First-principles data

| Formula | Symmetry | Functional | Mobility of holes at 900 K by AMSET [cm²/(V s)] | Peak power factor with holes at 900 K by AMSET [μW/(cm K²)] | Seebeck coefficient with 10¹⁹ holes per cm³ at 900 K by AMSET [μV/K] | Peak figure of merit with holes at 900 K for an assumed lattice | Mobility of holes at 900 K by AMSET along the second-best axis [cm²/(V s)] | Rate at which polar phonons scatter holes in the pure crystal at 900 K [per ps] |
|---|---|---|---|---|---|---|---|---|
| Mg3SeS2 | Cc | AMSET without the carriers' screening of phonons (r²SCAN's bands fitted to HSE06's, with spin-orbit coupling) | 1 | 3.3 | 585 | 0.27 | 1 | 658.9 |